formula, method, remark, result
PrOBr (001) [P4/nmm]/MgMoN2 (10-12) [P63/mmc] junction, r2SCAN+rVV10 with HSE06 band edges, 4f levels left out, valence band lineup (PrOBr measured from MgMoN2) -3.00 eV; conduction band lineup (PrOBr measured from MgMoN2) 1.09 eV
Si0.78125Ge0.21875/Si0.65625Ge0.34375 heterostructure on a (001) Si0.59375Ge0.40625 substrate, HSE06 with spin–orbit coupling, -, conduction band lineup (Si0.65625Ge0.34375 measured from Si0.78125Ge0.21875) 0.111 eV; valence band lineup (Si0.78125Ge0.21875 measured from Si0.65625Ge0.34375) -0.072 eV; computed energy gap of Si0.78125Ge0.21875 0.929 eV; computed energy gap of Si0.65625Ge0.34375 0.968 eV
Pm-3m HoMg(110) on Pca21 ZrO2(210), r2SCAN+rVV10, -, minimum atom–atom distance between film and substrate 2.08 Å; interface dipole 0.93 eV
RbErS2 (0001) [R-3m] contacted by NbSe2 (0001) [P63/mmc], r2SCAN+rVV10 with HSE06 band edges, this method failed a lab check: a barrier's change between two metals on one substrate; 4f levels left out, n-type Schottky barrier 2.89 eV; p-type Schottky barrier 0.28 eV